{"compound": "ZnBa₂SbTe₅", "space_group": "Cmc2₁, #36", "method": "r2SCAN+rVV10", "mean atoms-in-molecules (AIM) charge on Ba [e]": 1.40, "mean atoms-in-molecules (AIM) charge on Zn [e]": 0.52, "mean atoms-in-molecules (AIM) charge on Sb [e]": 0.54, "mean atoms-in-molecules (AIM) charge on Te [e]": -0.77}
{"compound": "intermetallic CoRhIrPt", "space_group": "P4mm, #99", "method": "DFT-r2SCAN", "mean atoms-in-molecules (AIM) charge on Co [e]": 0.53, "mean atoms-in-molecules (AIM) charge on Rh [e]": 0.14, "mean atoms-in-molecules (AIM) charge on Ir [e]": -0.27, "mean atoms-in-molecules (AIM) charge on Pt [e]": -0.39}
{"compound": "intermetallic Au₈Ga₃", "space_group": "Cmmm, #65", "method": "DFT-r2SCAN", "mean atoms-in-molecules (AIM) charge on Au [e]": -0.31, "mean atoms-in-molecules (AIM) charge on Ga [e]": 0.83}
{"compound": "In₂ZnSeS₃", "space_group": "P2/m, #10", "method": "r2SCAN+rVV10", "mean atoms-in-molecules (AIM) charge on Zn [e]": 0.87, "mean atoms-in-molecules (AIM) charge on In [e]": 1.37, "mean atoms-in-molecules (AIM) charge on Se [e]": -0.76, "mean atoms-in-molecules (AIM) charge on S [e]": -0.95}